According to r2SCAN meta-GGA, Ca13Al14 (C2/m) has a mean energy for a set of vacant lattice sites of 0.73 eV.
At the r2SCAN meta-GGA level, Y5In4 (Pnma) shows a mean energy for a set of vacant lattice sites of 1.32 eV.
According to r2SCAN meta-GGA, Ho3Cu3AlSi2 (Pnma, no. 62) has a mean energy for a set of vacant lattice sites of 1.73 eV.
According to r2SCAN meta-GGA, MnAl (Pnma, no. 62) has a mean energy for a set of vacant lattice sites of 1.71 eV.